Relaxed structures from a DFT study of an O vacancy near the interface of SiO2 on relaxed Si0.25Ge0.75(001)

They can include metastable forms and reference structures, such as a clean host or a free molecule. Learned potentials proposed many of the starting structures, and made any amorphous part.

A periodic cell (Ge70H4O71Si66, charge +1, net moment 1 μB), relaxed in HSE06:
211
Lattice="11.2212 0 0 0 11.2212 0 0.0683 0.5976 30.4881" pbc="T T T"
O 10.567 5.571 0.09
O 11.145 0.341 0.364
Ge 6.676 1.168 0.501
Ge 1.664 7.427 0.476
O 5.36 9.298 0.487
O 3.574 11.129 0.454
Si 4.796 4.819 0.725
Si 6.676 6.379 0.734
Si 0.972 1.514 0.819
Si 10.092 10.396 0.829
Si 9.633 4.506 0.884
Si 5.883 8.366 1.728
Si 2.76 0.391 1.82
Ge 5.676 2.933 1.929
Ge 2.902 5.819 1.868
Ge 8.345 0.194 2.038
Ge 0.104 8.655 1.955
Ge 11.045 3.052 2.12
Ge 8.315 5.757 2.326
Ge 4.179 1.607 3.332
Ge 1.464 4.41 3.335
Ge 4.299 7.261 3.285
Ge 7.059 9.814 3.326
Ge 1.588 10.033 3.312
Ge 9.87 7.279 3.418
Ge 9.71 1.601 3.524
Ge 7.022 4.187 3.585
Ge 0.043 0.137 4.742
Si 2.923 8.627 4.74
Ge 5.593 11.301 4.682
Si 2.835 3.006 4.757
Ge 5.575 5.74 4.782
Ge 0.037 5.788 4.774
Si 8.487 8.608 4.83
Si 8.442 2.943 4.995
Ge 1.446 1.591 6.132
Ge 1.484 7.224 6.117
Ge 7.071 7.157 6.141
Ge 7.002 1.481 6.184
Si 4.185 4.359 6.168
Si 9.871 4.381 6.2
Si 4.24 9.969 6.154
Si 9.868 9.978 6.167
Ge 2.856 0.15 7.543
Ge 5.595 2.953 7.545
Ge 5.644 8.586 7.534
Ge 0.038 2.98 7.564
Ge 2.831 5.77 7.552
Ge 8.47 5.755 7.58
Ge 0.04 8.591 7.554
Ge 8.473 11.34 7.572
Ge 4.217 1.57 9.007
Ge 9.853 1.565 8.985
Ge 7.062 4.311 8.98
Ge 1.453 4.355 8.994
Ge 4.236 7.186 8.968
Ge 9.846 7.191 9
Ge 7.069 9.942 8.99
Ge 1.468 9.961 8.999
Si 8.476 2.942 10.383
Si 2.857 2.99 10.387
Ge 5.629 5.742 10.363
Ge 11.229 5.73 10.395
Si 2.872 8.569 10.388
Si 8.453 8.583 10.388
Ge 0.034 11.364 10.406
Ge 5.654 11.362 10.394
Si 4.234 4.354 11.747
Si 4.259 9.944 11.743
Si 9.823 9.95 11.742
Ge 1.476 1.601 11.779
Ge 7.105 1.555 11.803
Si 9.826 4.313 11.754
Ge 1.463 7.144 11.758
Ge 7.05 7.173 11.755
Ge 5.668 3.029 13.137
Ge 8.45 5.719 13.124
Ge 11.198 8.543 13.092
Ge 2.923 11.369 13.119
Ge 11.235 2.989 13.185
Ge 2.853 5.697 13.186
Ge 5.618 8.562 13.181
Ge 8.503 11.312 13.224
Ge 1.417 9.962 14.411
Ge 4.36 1.568 14.544
Ge 9.868 1.581 14.639
Ge 7.026 4.44 14.639
Ge 9.861 7.071 14.552
Ge 4.161 7.189 14.612
Ge 7.111 9.841 14.646
Ge 1.454 4.313 14.671
Si 2.707 8.61 15.896
Si 2.844 2.799 15.962
Si 8.431 3.009 15.962
Si 8.529 8.403 16.034
Ge 0.108 11.327 15.964
Ge 5.784 11.36 15.995
Ge 0.11 5.844 16.092
Ge 5.557 5.854 16.095
Ge 3.812 10.363 17.039
Si 10.333 9.49 17.122
Si 2.079 0.829 17.15
Si 4.189 4.238 17.235
Si 0.9 7.866 17.244
Si 7.226 1.56 17.337
Ge 9.961 4.236 17.377
Si 6.984 7.254 17.523
H 10.924 3.217 18.004
O 8.455 0.946 18.266
Si 5.54 2.748 18.445
O 3.257 5.057 18.36
O 6.478 8.429 18.545
H 4.014 9.995 18.506
O 9.925 9.967 18.647
O 1.982 0.815 18.812
O 7.479 6.04 18.753
O 1.139 7.774 18.895
O 4.461 1.758 19.171
Si 9.097 5.485 19.227
Si 9.029 11.112 19.351
O 6.253 3.665 19.612
O 10.012 6.747 19.62
Si 2.402 4.659 19.674
O 0.925 5.303 19.654
Si 2.961 1.67 19.777
O 2.218 3.091 19.799
Si 0.398 6.805 19.947
O 7.695 10.414 19.948
Si 6.668 9.187 19.978
Si 6.807 5.057 20.107
O 9.959 0.634 20.459
O 5.229 9.732 20.492
O 8.354 4.874 20.575
O 5.686 5.798 20.931
O 3.152 5.141 21.004
O 7.218 8.106 21.06
O 3.148 1.138 21.27
O 3.875 7.624 21.264
O 0.639 7.196 21.478
Si 4.245 6.106 21.639
Si 4.407 9.076 21.735
Si 10.538 11.48 21.938
O 3.134 9.93 22.179
O 10.014 9.972 22.163
O 0.922 11.461 22.164
Si 2.519 11.414 22.408
Si 6.939 8.071 22.664
O 5.518 8.834 22.911
O 9.907 1.266 23.014
Si 0.481 6.914 23.067
O 4.226 5.869 23.227
O 6.895 6.546 23.162
O 10.979 5.505 23.363
O 8.126 8.758 23.464
Si 9.665 9.183 23.518
O 10.737 8.017 23.709
Si 6.461 3.049 23.822
O 1.92 6.959 23.776
O 3.006 0.653 23.872
O 5.12 2.204 24.111
O 7.67 2.029 24.183
Si 9.276 1.983 24.311
O 9.815 3.477 24.337
Si 3.219 6.281 24.444
Si 10.108 5.01 24.637
Si 7.153 5.94 24.645
O 6.535 4.437 24.696
O 8.746 5.852 24.836
O 9.746 10.115 24.785
Si 4.019 1.358 24.927
O 2.856 4.959 25.276
O 3.924 7.36 25.406
O 9.684 1.258 25.699
O 6.497 6.976 25.711
O 3.145 2.408 25.769
O 10.954 5.158 25.993
Si 10.198 10.983 26.023
O 4.724 11.547 25.964
O 0.589 10.93 26.151
Si 3.216 3.874 26.413
Si 5.156 7.573 26.437
O 5.167 9.133 26.873
O 4.656 4.171 27.073
Si 4.474 10.561 27.239
O 9.557 10.335 27.359
O 2.866 10.441 27.396
Si 1.409 11.089 27.541
O 2.175 3.916 27.622
Si 10.717 5.107 27.585
O 4.966 6.689 27.775
O 1.374 1.43 27.896
O 9.213 5.599 27.94
O 10.946 3.594 28.154
Si 5.229 5.151 28.219
O 0.556 6.143 28.248
O 6.794 4.767 28.33
Si 1.188 2.932 28.42
Si 10.274 9.785 28.701
O 0.606 10.267 28.678
O 5.024 11.137 28.666
O 10.32 8.19 28.877
Si 8.061 5.442 29.061
Si 0.158 7.107 29.491
H 7.433 2.317 29.746
O 4.524 4.961 29.659
O 7.518 6.833 29.737
O 9.48 10.424 29.945
O 1.553 2.924 29.985
O 8.664 4.488 30.243
Si 5.092 11.331 30.299
H 2.741 9.04 30.432

A periodic cell (Ge70H4O71Si66), relaxed in HSE06:
211
Lattice="11.2212 0 0 0 11.2212 0 0.0683 0.5976 30.4881" pbc="T T T"
O 10.585 5.572 0.128
O 11.191 0.359 0.341
O 5.376 9.302 0.424
O 3.577 11.119 0.448
Ge 6.666 1.171 0.462
Ge 1.688 7.436 0.51
Si 4.812 4.842 0.707
Si 6.696 6.398 0.747
Si 1 1.535 0.836
Si 10.128 10.412 0.785
Si 9.642 4.509 0.917
Si 5.88 8.393 1.698
Si 2.776 0.389 1.824
Ge 5.677 2.938 1.907
Ge 2.921 5.819 1.882
Ge 8.356 0.195 1.99
Ge 0.108 8.671 1.958
Ge 11.05 3.049 2.145
Ge 8.318 5.767 2.349
Ge 4.188 1.615 3.331
Ge 4.309 7.277 3.285
Ge 7.062 9.832 3.303
Ge 1.588 10.043 3.322
Ge 1.47 4.416 3.35
Ge 9.875 7.294 3.428
Ge 9.699 1.591 3.522
Ge 7.013 4.188 3.586
Si 2.92 8.629 4.748
Ge 5.601 11.31 4.685
Ge 0.035 0.139 4.753
Si 2.837 3.007 4.767
Ge 5.572 5.747 4.79
Ge 0.037 5.796 4.787
Si 8.478 8.621 4.827
Si 8.433 2.938 4.996
Ge 1.44 1.594 6.141
Ge 1.481 7.229 6.136
Ge 7.068 7.165 6.146
Ge 6.997 1.485 6.203
Si 4.181 4.364 6.183
Si 9.862 4.379 6.204
Si 4.239 9.974 6.157
Si 9.857 9.98 6.18
Ge 5.634 8.587 7.545
Ge 2.848 0.149 7.553
Ge 0.028 2.979 7.577
Ge 5.588 2.955 7.568
Ge 2.822 5.767 7.574
Ge 8.46 5.757 7.587
Ge 0.027 8.591 7.573
Ge 8.464 11.339 7.593
Ge 4.203 1.567 9.028
Ge 9.845 1.566 9.007
Ge 1.44 4.349 9.017
Ge 7.053 4.323 9.003
Ge 4.225 7.188 8.989
Ge 9.833 7.185 9.02
Ge 7.053 9.941 9.01
Ge 1.457 9.963 9.016
Si 2.838 2.978 10.417
Si 8.471 2.952 10.402
Ge 5.604 5.739 10.395
Ge 11.216 5.724 10.42
Si 2.857 8.57 10.411
Si 8.43 8.572 10.408
Ge 0.023 11.36 10.433
Ge 5.635 11.358 10.42
Ge 1.463 1.588 11.823
Ge 7.082 1.575 11.808
Si 4.203 4.347 11.786
Si 9.824 4.308 11.794
Ge 1.454 7.136 11.78
Ge 7.022 7.17 11.788
Si 4.238 9.941 11.78
Si 9.804 9.938 11.757
Ge 8.418 5.703 13.147
Ge 11.175 8.518 13.107
Ge 5.646 3.028 13.173
Ge 11.24 2.985 13.243
Ge 2.82 5.69 13.236
Ge 5.58 8.551 13.225
Ge 8.476 11.33 13.208
Ge 2.905 11.357 13.18
Ge 1.388 9.921 14.447
Ge 4.342 1.577 14.605
Ge 9.827 7.054 14.568
Ge 7.083 9.889 14.628
Ge 9.832 1.571 14.651
Ge 6.992 4.442 14.681
Ge 4.136 7.155 14.677
Ge 1.445 4.311 14.769
Si 8.406 2.998 15.98
Si 2.639 8.548 15.958
Si 8.507 8.471 15.969
Ge 0.078 11.32 15.967
Ge 5.753 11.351 16.044
Si 2.902 2.843 16.079
Ge 11.2 5.768 16.164
Ge 5.586 5.885 16.172
Ge 3.754 10.335 17.047
Si 2.037 0.835 17.138
Si 10.308 9.479 17.116
Si 0.791 7.777 17.283
Si 7.231 1.554 17.377
Si 4.31 4.255 17.423
Ge 9.846 4.154 17.524
Si 7.078 7.327 17.498
H 10.866 3.097 17.977
O 8.493 0.917 18.248
O 3.343 5.07 18.512
O 7.696 6.222 18.516
O 6.517 8.533 18.479
H 3.944 9.973 18.518
Si 5.562 2.618 18.64
O 9.883 9.909 18.652
O 1.856 0.797 18.8
O 4.376 1.506 18.882
O 0.899 7.606 18.934
Si 8.784 5.353 19.339
Si 9.037 11.091 19.353
O 0.901 5.093 19.573
Si 2.981 1.533 19.701
Si 2.418 4.59 19.75
O 2.409 3.012 19.875
O 9.899 6.388 19.918
Si 6.673 9.207 19.945
Si 0.284 6.535 19.979
O 7.693 10.452 19.995
O 6.038 3.024 20.149
O 10.004 0.607 20.44
O 5.225 9.723 20.48
O 8.034 4.625 20.602
O 7.212 8.117 21.025
O 3.298 0.951 21.156
Si 6.584 4.126 21.202
O 2.954 5.152 21.153
O 5.551 5.384 21.163
O 3.996 7.531 21.189
O 0.72 6.911 21.478
Si 4.177 6.016 21.709
Si 4.429 8.999 21.699
Si 10.642 11.469 21.894
O 1.026 11.465 22.083
O 3.137 9.812 22.195
O 10.141 9.965 22.166
Si 2.615 11.342 22.347
Si 6.972 8.133 22.627
O 5.513 8.8 22.906
O 10.075 1.287 22.981
Si 0.394 6.714 23.039
O 7.062 6.613 23.129
O 4.111 5.975 23.318
O 10.993 5.269 23.423
O 10.419 7.702 23.418
O 8.078 8.989 23.41
Si 9.68 9.106 23.437
Si 6.485 3.182 23.453
O 7.744 2.197 23.701
O 3.116 0.664 23.784
O 5.206 2.244 23.832
O 1.738 6.992 23.896
Si 9.243 1.924 24.2
O 6.49 4.458 24.483
Si 3.093 6.368 24.514
Si 7.162 5.932 24.591
O 9.886 3.308 24.662
Si 10.117 4.886 24.734
Si 4.154 1.438 24.769
O 10.1 9.779 24.804
O 8.728 5.702 24.898
O 2.771 5.039 25.349
O 9.275 0.934 25.481
O 3.829 7.438 25.471
O 3.308 2.509 25.627
O 6.441 6.96 25.63
Si 10.146 10.88 25.941
O 4.84 11.655 25.867
O 10.989 5.208 26.044
O 0.494 11.23 26.131
Si 3.281 3.923 26.383
Si 5.147 7.63 26.393
O 5.204 9.21 26.772
O 4.718 4.295 27.015
Si 4.494 10.642 27.11
O 2.872 10.526 27.151
O 9.565 10.224 27.3
Si 1.425 11.158 27.452
O 2.295 3.868 27.638
Si 10.778 5.107 27.63
O 5.034 6.794 27.775
O 1.504 1.431 28.005
O 9.278 5.599 27.998
O 11.032 3.583 28.157
Si 5.273 5.243 28.194
O 6.831 4.827 28.325
O 0.628 6.117 28.314
Si 1.28 2.946 28.459
O 0.664 10.225 28.535
Si 10.332 9.754 28.642
O 4.957 11.163 28.601
O 10.373 8.17 28.898
Si 8.098 5.464 29.087
Si 0.201 7.096 29.536
O 4.55 5.03 29.624
H 7.421 2.337 29.711
O 7.562 6.859 29.762
O 9.566 10.451 29.874
O 1.6 2.988 30.035
Si 5.074 11.334 30.24
O 8.67 4.495 30.273
H 2.756 9.048 30.445

A periodic cell (Ge140H8O143Si132, charge +2), relaxed in HSE06:
423
Lattice="11.2212 11.2212 0 -11.2212 11.2212 0 0.0683 0.5976 30.4881" pbc="T T T"
O -0.649 5.555 0.094
O -0.667 16.791 0.076
O -0.083 0.342 0.355
O -0.083 11.526 0.363
Ge 1.664 7.418 0.487
O -5.855 9.291 0.499
O 5.382 9.284 0.451
O -7.641 11.125 0.463
O 3.58 11.101 0.468
Ge -4.535 12.391 0.531
Ge 6.673 12.393 0.5
Ge 1.668 18.646 0.498
Si -4.535 6.376 0.746
Si -6.422 16.017 0.712
Si 4.796 16.043 0.732
Si -4.546 17.587 0.722
Si 0.969 1.503 0.837
Si -1.138 10.367 0.834
Si 10.087 10.396 0.827
Si 0.976 12.689 0.815
Si -1.584 4.495 0.895
Si -1.585 15.714 0.875
Si -5.334 8.359 1.746
Si 5.884 8.36 1.711
Si -8.465 11.601 1.832
Si 2.761 11.586 1.833
Ge 2.902 5.797 1.855
Ge -5.55 14.151 1.947
Ge 5.667 14.151 1.932
Ge 2.903 17.032 1.878
Ge 0.095 8.635 1.965
Ge 8.34 11.417 2.033
Ge 0.095 19.876 1.958
Ge -0.178 3.044 2.131
Ge -2.87 11.403 2.05
Ge -0.163 14.26 2.093
Ge -2.901 5.748 2.332
Ge -2.904 16.969 2.309
Ge 1.46 4.402 3.338
Ge -6.932 7.263 3.292
Ge 4.29 7.257 3.266
Ge -4.159 9.809 3.338
Ge 7.059 9.81 3.313
Ge -9.64 10.024 3.318
Ge 1.581 10.015 3.317
Ge -7.055 12.828 3.34
Ge 4.167 12.828 3.331
Ge 1.457 15.62 3.331
Ge -1.361 7.272 3.432
Ge -1.364 18.498 3.413
Ge -1.525 1.602 3.526
Ge -1.506 12.829 3.515
Ge -4.198 15.415 3.583
Ge 7.018 15.406 3.584
Ge 0.037 0.14 4.741
Si 2.915 8.612 4.744
Ge -5.629 11.306 4.688
Ge 5.592 11.302 4.676
Ge 0.044 11.361 4.741
Si 2.828 3.008 4.77
Ge 0.035 5.784 4.781
Ge 5.572 5.753 4.776
Si -8.31 8.623 4.754
Si -2.739 8.605 4.847
Si 8.476 8.608 4.828
Si 2.827 14.226 4.763
Ge 0.029 17.006 4.767
Ge 5.573 16.968 4.784
Si -2.79 2.94 5.001
Si -2.779 14.164 4.99
Ge 1.434 1.592 6.137
Ge 1.478 7.221 6.126
Si 4.236 9.969 6.143
Ge 1.441 12.811 6.137
Ge -4.159 18.385 6.142
Ge 1.472 18.441 6.121
Si -1.358 4.378 6.201
Si 4.184 4.371 6.165
Ge -4.159 7.155 6.154
Si -6.988 9.973 6.154
Si -1.352 9.983 6.167
Si 9.861 9.98 6.16
Ge -4.221 12.707 6.187
Ge 6.992 12.699 6.189
Si -1.356 15.604 6.197
Si 4.18 15.585 6.164
Ge -5.588 8.592 7.54
Ge 5.635 8.594 7.536
Ge -8.373 11.375 7.548
Ge 2.856 11.37 7.544
Ge -5.628 14.186 7.546
Ge 5.586 14.179 7.548
Ge 0.028 2.981 7.572
Ge -2.756 5.752 7.587
Ge 2.83 5.771 7.563
Ge 0.035 8.597 7.562
Ge -2.747 11.344 7.575
Ge 8.469 11.338 7.574
Ge 0.034 14.205 7.567
Ge -2.758 16.983 7.576
Ge 2.826 16.99 7.557
Ge 0.027 19.816 7.557
Ge 1.444 4.359 8.997
Ge -1.385 7.198 9.002
Ge 4.228 7.199 8.971
Ge -4.156 9.948 8.988
Ge 7.063 9.945 8.993
Ge -9.766 9.966 8.998
Ge 1.467 9.967 9.001
Ge -7.016 12.806 9.004
Ge -1.374 12.798 8.987
Ge 4.209 12.797 9.01
Ge 9.837 12.793 8.988
Ge -4.163 15.55 8.98
Ge 7.054 15.534 8.986
Ge 1.45 15.576 8.999
Ge -1.388 18.419 9.002
Ge 4.223 18.412 8.97
Ge -0.001 5.736 10.398
Si -2.781 8.589 10.393
Si 2.866 8.578 10.399
Ge -5.574 11.378 10.385
Ge 0.037 11.377 10.406
Ge 5.652 11.373 10.4
Si -8.379 14.217 10.397
Si -2.744 14.188 10.381
Si 2.851 14.212 10.401
Si 8.463 14.165 10.396
Ge -5.604 16.976 10.368
Ge 0.006 16.962 10.393
Ge 5.621 16.973 10.366
Si -2.784 19.805 10.399
Si 2.856 19.797 10.389
Ge 0.023 22.594 10.408
Si -6.974 9.958 11.729
Si -1.401 9.964 11.729
Si -1.411 21.181 11.74
Si -1.41 4.325 11.759
Ge -4.186 7.182 11.76
Ge 1.454 7.151 11.757
Si 4.254 9.96 11.751
Ge -9.767 12.834 11.786
Ge -4.13 12.813 11.777
Ge 1.471 12.827 11.796
Ge 7.09 12.784 11.819
Si -1.383 15.546 11.764
Si -7.009 15.596 11.752
Si 4.234 15.58 11.754
Ge -4.188 18.398 11.769
Ge 1.457 18.369 11.761
Ge -2.794 5.724 13.134
Ge -0.034 8.546 13.085
Ge -8.309 11.38 13.114
Ge 2.922 11.38 13.146
Ge -5.57 14.272 13.134
Ge -2.776 16.943 13.131
Ge -0.03 19.776 13.088
Ge -0.008 2.998 13.197
Ge 2.823 5.704 13.206
Ge -5.625 8.583 13.174
Ge 5.597 8.568 13.195
Ge 8.494 11.316 13.234
Ge -2.724 11.365 13.173
Ge 0.034 14.233 13.213
Ge 5.667 14.268 13.164
Ge 2.857 16.934 13.19
Ge 1.407 9.957 14.41
Ge 1.41 21.192 14.408
Ge -1.386 7.093 14.541
Ge -6.885 12.816 14.539
Ge -1.363 18.3 14.547
Ge 4.119 7.214 14.624
Ge -4.119 9.921 14.565
Ge -1.356 12.812 14.624
Ge 4.359 12.809 14.577
Ge 9.844 12.813 14.65
Ge -4.206 15.668 14.644
Ge 4.159 18.416 14.619
Ge 1.401 4.341 14.695
Ge 7.096 9.845 14.652
Ge 1.501 15.542 14.703
Ge 7.008 15.684 14.673
Si -2.709 8.526 15.925
Si 2.655 8.61 15.935
Ge 0.109 11.343 15.945
Si 2.698 19.842 15.893
Ge -5.452 11.382 15.967
Ge 5.77 11.352 16.013
Si -8.402 14.046 15.957
Si 2.921 14.083 16.046
Si -2.797 14.228 15.961
Si 8.431 14.252 15.986
Si -2.695 19.629 16.034
Ge 0.097 22.553 15.956
Ge 0 5.819 16.134
Ge 5.534 5.872 16.091
Ge 0.111 17.073 16.084
Ge 5.582 17.151 16.134
Ge -7.413 10.38 17.021
Ge 3.774 10.38 17.048
Si -0.908 9.517 17.091
Si -9.15 12.062 17.13
Si 2.057 12.09 17.129
Si -0.892 20.716 17.125
Si -7.045 15.466 17.235
Si 0.891 19.093 17.242
Si 0.819 7.836 17.254
Si -4.007 12.781 17.334
Si 7.219 12.789 17.332
Si -4.15 7.392 17.425
Ge -1.257 15.46 17.36
Si 4.28 15.535 17.374
Ge -1.317 4.208 17.499
Si -4.249 18.49 17.511
H -0.288 3.173 17.982
H -0.303 14.442 18
O -2.827 12.155 18.314
O 8.462 12.175 18.257
O 3.275 5.037 18.401
O -3.453 6.295 18.391
Si -5.69 13.973 18.425
O -4.723 8.554 18.453
H -7.21 10.028 18.492
H 3.962 10.017 18.52
Si 5.553 13.909 18.54
O 3.289 16.319 18.474
O 6.484 8.432 18.562
O -1.337 9.965 18.624
O -3.753 17.26 18.746
O -1.3 21.192 18.653
O -9.246 12.043 18.797
O 1.859 12.054 18.79
O 1.015 7.723 18.906
O 1.125 18.991 18.898
O 4.348 12.876 18.974
Si -2.332 5.507 19.239
O -6.747 12.96 19.156
Si -2.124 16.696 19.212
Si 9.032 11.128 19.344
Si -2.219 11.089 19.366
O -5.02 14.901 19.621
O 0.88 16.503 19.626
O -1.231 17.967 19.635
Si 2.425 4.633 19.716
O 0.955 5.262 19.712
Si 2.913 12.863 19.713
Si 2.372 15.887 19.731
O -1.256 6.594 19.8
Si -8.243 12.859 19.764
O 2.234 14.31 19.825
O 2.261 3.063 19.87
Si -4.562 9.159 19.944
O 6.24 14.398 19.92
Si 0.382 18.013 19.936
Si 0.339 6.731 19.988
Si 6.674 9.208 19.98
O -3.505 10.374 20.045
O 7.695 10.437 19.954
Si -4.42 16.29 20.071
O -3.077 4.846 20.526
O -6.002 9.706 20.484
O 5.231 9.734 20.505
O -1.258 11.846 20.454
O 9.971 11.857 20.463
O -2.879 16.069 20.553
O 3.2 5.112 21.04
O -4.083 8.005 20.992
Si 6.708 15.486 20.995
O -5.487 17.024 20.978
O 7.236 8.143 21.081
O 2.962 16.396 21.132
O 5.563 16.626 21.061
O -8.039 12.264 21.238
O 3.176 12.316 21.195
O 3.889 7.614 21.283
O 3.998 18.75 21.29
O 0.673 7.199 21.493
O 0.642 18.399 21.471
Si 4.274 6.101 21.652
Si -6.773 9.011 21.734
Si 4.401 9.078 21.738
Si 4.214 17.207 21.71
Si -0.651 11.481 21.913
Si 10.547 11.477 21.936
O -8.07 9.846 22.199
O 3.124 9.925 22.19
O -1.138 9.974 22.171
O -10.283 11.425 22.178
O 0.945 11.526 22.178
O -1.204 21.19 22.159
Si -8.683 11.335 22.373
Si 2.553 11.434 22.379
O 6.85 14.716 22.393
Si -4.274 7.995 22.601
Si 6.946 8.127 22.674
O -5.647 8.832 22.913
O 5.507 8.841 22.927
O -1.328 12.488 22.993
O 9.919 12.478 23.023
Si 0.519 6.934 23.073
Si 0.484 18.13 23.054
O 4.28 5.858 23.249
O -4.358 6.491 23.165
O -4.273 17.814 23.189
O -3.025 8.641 23.342
O 4.169 17.054 23.316
O -0.217 5.536 23.384
O -0.191 16.692 23.373
O 8.1 8.835 23.508
Si -1.53 9.156 23.494
Si -1.557 20.412 23.515
O -0.567 19.172 23.669
O 1.966 6.963 23.776
O -0.398 8.061 23.756
O -8.164 11.851 23.831
O 3.075 11.924 23.823
O 1.891 18.245 23.818
Si 6.576 14.277 23.914
O 5.208 13.445 24.071
O -6.084 13.447 24.23
O -1.358 3.485 24.326
O -3.497 13.242 24.268
Si -1.832 13.18 24.333
Si 9.341 13.204 24.344
Si 3.255 6.292 24.444
O 7.733 13.244 24.352
Si -4.728 14.171 24.436
O -1.407 14.699 24.368
Si 3.178 17.543 24.499
Si -1.096 5.022 24.639
Si -4.063 5.933 24.662
O -4.637 15.704 24.666
Si -1.05 16.23 24.655
Si -3.991 17.259 24.665
O -2.462 5.86 24.829
O -1.596 10.108 24.764
O 6.564 15.649 24.794
O -1.376 21.325 24.785
Si 4.085 12.623 24.885
O -2.426 17.061 24.867
Si -7.278 12.539 24.968
O 2.884 4.98 25.298
O 3.972 7.373 25.395
O 2.772 16.254 25.365
O 3.918 18.623 25.439
O -4.712 6.995 25.709
O -1.466 12.445 25.709
O 9.826 12.481 25.708
O -8.132 13.645 25.735
O 3.204 13.688 25.703
O 6.542 6.995 25.755
O 4.742 11.574 25.947
O -0.258 5.16 26.003
Si -1.027 10.902 26.007
Si 10.286 10.971 26.028
O -6.516 11.575 26.011
O -0.224 16.356 26.014
O 0.582 10.802 26.1
O 0.674 22.114 26.182
Si 3.211 3.88 26.422
Si -6.045 7.59 26.443
Si 3.216 15.121 26.42
Si 5.17 7.591 26.456
O 5.185 9.147 26.886
O -6.005 9.157 26.876
O -6.523 15.345 27.029
O 4.651 15.437 27.075
Si 4.484 10.588 27.222
Si -6.718 10.553 27.292
O -1.671 10.297 27.354
O 9.612 10.333 27.351
O 2.876 10.438 27.351
O -8.316 10.416 27.464
Si 1.4 11.04 27.489
Si -0.496 5.094 27.593
Si -9.772 11.074 27.593
O 2.184 15.076 27.633
Si -0.473 16.313 27.609
O 2.221 3.911 27.662
O 4.962 6.655 27.754
O 1.309 12.614 27.784
O 4.994 17.942 27.79
O -9.791 12.646 27.912
O -1.984 16.812 27.928
O -2 5.577 27.951
O -0.247 3.575 28.142
O -0.273 14.793 28.163
Si -5.966 16.341 28.197
Si 5.235 16.397 28.229
O 0.57 6.12 28.26
O -4.393 15.976 28.261
O 6.795 15.993 28.341
O 0.587 17.345 28.266
Si 1.211 2.924 28.443
Si 1.181 14.091 28.397
O 0.612 10.241 28.65
Si -0.942 9.756 28.7
O -6.15 11.157 28.69
O 5.01 11.16 28.655
Si -0.925 21 28.709
O 0.628 21.493 28.723
O -0.895 8.163 28.87
O -0.872 19.402 28.857
Si -3.145 16.655 29.042
Si -3.155 5.436 29.074
Si 0.168 7.09 29.5
Si 0.178 18.324 29.5
O -6.656 16.133 29.633
O -3.691 6.832 29.747
H 7.421 13.54 29.737
O 4.518 16.205 29.66
O -3.72 18.035 29.708
H -3.798 13.531 29.758
O -1.737 10.401 29.937
O 9.482 10.409 29.941
O 1.559 2.922 30.007
O 1.571 14.035 29.95
O -2.556 15.699 30.224
O -2.555 4.478 30.254
Si -6.111 11.335 30.335
Si 5.096 11.329 30.296
H 2.735 9.033 30.429
H 2.742 20.254 30.435
